## L12 FePd3
EAM (force field) results
volume: 14 Å³ per atom